First-principles data

formula  symmetry  system  method  result  measured
magnesium nickel cobalt oxide MgNiCo3O8  R-3m  -  r2SCAN+U  density 4.72 g/cm³; energy above competing phases 107 meV/atom  -
scandium sulfide Sc2S5  Immm  -  r2SCAN+rVV10  density 2.46 g/cm³; energy above competing phases 266 meV/atom; cohesive energy 4.72 eV/atom  -
Zr2N  C2/c  no spin  DFT (r2SCAN)  density 6.73 g/cm³; cohesive energy 6.73 eV/atom; states at Fermi level 0.646 per eV per atom  -
calcium silver vanadium oxide CaAg2VO4  P-1  -  r2SCAN+U  density 5.07 g/cm³; energy above competing phases 146 meV/atom  -
iron monoxide  P42/mmc  -  r2SCAN+U  density 4.85 g/cm³; energy above competing phases 78 meV/atom  FeO (cubic, Fm-3m): density 5700 kg/m³ (298 K)
NiCoTe3  C2/m  -  r2SCAN+rVV10  density 8.00 g/cm³; energy above competing phases 29 meV/atom; cohesive energy 3.67 eV/atom; states at Fermi level 0.40 per eV per atom  -
BaGeIrO6  P312  -  DFT (r2SCAN)  density 6.30 g/cm³; cohesive energy 5.05 eV/atom  -
Be4Ga2Ge3SiN10  P2  -  r2SCANh  density 4.96 g/cm³  -
VSbF8  P-1  -  r2SCAN+rVV10  density 3.94 g/cm³; energy above competing phases 29 meV/atom; cohesive energy 4.27 eV/atom  -
CuCoO(AsO4)  P-1  -  r2SCAN+U+rVV10  density 4.86 g/cm³; energy above competing phases 123 meV/atom  -
copper germanide Cu9Ge  P-1  -  DFT (r2SCAN)  density 9.08 g/cm³; energy above competing phases 6 meV/atom; cohesive energy 3.89 eV/atom; states at Fermi level 0.28 per eV per atom  -
V3In2Sn5 intermetallic  Amm2  -  DFT (r2SCAN)  density 6.46 g/cm³; energy above competing phases 46 meV/atom; cohesive energy 3.55 eV/atom; states at Fermi level 0.20 per eV per atom  -
La2CuIn intermetallic  Fm-3m  -  DFT (PBEsol)  density 7.05 g/cm³; energy above competing phases 117 meV/atom; states at Fermi level 1.21 per eV per atom  -
scandium magnesium titanium antimonide ScMg3TiSb4  P21/m  -  r2SCAN+rVV10  density 4.94 g/cm³; energy above competing phases 62 meV/atom; cohesive energy 3.45 eV/atom; states at Fermi level 0.16 per eV per atom  -
RbTlFeCrVO5(PO4)  C2/m  -  r2SCAN+U  density 4.46 g/cm³  -
MgBO2F  Pbca  -  DFT (r2SCAN)  density 3.34 g/cm³; energy above competing phases 36 meV/atom; cohesive energy 5.93 eV/atom  -
NiSnSb2S6  P-31m  -  r2SCAN+rVV10  density 4.62 g/cm³; energy above competing phases 139 meV/atom; cohesive energy 3.52 eV/atom; states at Fermi level 0.02 per eV per atom  -
B20 RhSi  P213  -  DFT (r2SCAN)  density 8.48 g/cm³; energy above competing phases 39 meV/atom; cohesive energy 5.86 eV/atom; states at Fermi level 0.12 per eV per atom  density 8.5 g/cm³ (B20, X-ray density)
wurtzite MnO  P63mc  -  r2SCAN+U  density 4.43 g/cm³; energy above competing phases -57 meV/atom  MnO (manganosite, cubic, Fm-3m): density 5.37 g/cm³
strontium lanthanum scandium oxide Sr2LaScO5  Pm  -  DFT (r2SCAN)  density 5.14 g/cm³; energy above competing phases 60 meV/atom; cohesive energy 6.25 eV/atom  -
Cs6MgSc4TiS12  P2/m  -  hybrid DFT (HSE06)  density 3.90 g/cm³; energy above competing phases 83 meV/atom  -
strontium ruthenium oxide SrRu2O4  I41/amd  -  DFT (r2SCAN)  density 5.83 g/cm³; cohesive energy 5.21 eV/atom  -
zinc aluminum phosphide ZnAl14P16  I-42m  -  DFT (r2SCAN)  density 2.49 g/cm³; energy above competing phases 159 meV/atom; cohesive energy 3.97 eV/atom  -
vanadium ruthenium silicide VRu4Si3  Im-3m  -  DFT (r2SCAN)  density 8.93 g/cm³; energy above competing phases 9 meV/atom; cohesive energy 6.13 eV/atom; states at Fermi level 0.36 per eV per atom  -